Crystal & Case & Theory & Remark & Height of the +3/+1 charge-state transition level above the valence band maximum of monoclinic HfO$_{2}$ [eV] \\
\hline
O vacancy with added H near the interface of monoclinic HfO$_{2}$(001) on amorphous SiO$_{2}$ & d$_{int}$ = 0.6 Å (in a-SiO$_{2}$, from interface #1) & DFT-HSE06 & one site in one model; the passivant doesn't stay bonded at the defect; a nearby site is lower; a lower state of another sort isn't counted; includes a wider rearrangement of the stack; this method missed its lab check & 2.97 \\